Calculated properties

Q: What does HSEsol give for Zr2InN2 (P4/nmm)?
A: The calculated E_gap is 0.00 eV.